DFT results

Ru2Ge3 (R-3c), +1% biaxial strain in the (10-10) plane by PBEsol+DMFT → calculated E_g 0.0 eV [lab value: unstrained Ru2Ge3 (tetragonal high-temperature phase, P-4c2): band gap 0.34 eV (high-temperature phase, gap derived from resistivity, resistivity vs temperature)]